First-principles data

With PET-OMat-S (machine-learned potential), we obtain for Ga substituting for Zn (site 1 of 5) in MgZn5SeTe5 (P1) (1 in 10) a substitutional energy of 0.89 eV.
Calculations on V substituting for Ti in B11 TiAg (P4/nmm) (1 in 16) with DFT (PBEsol) yield a substitutional energy of 0.68 eV.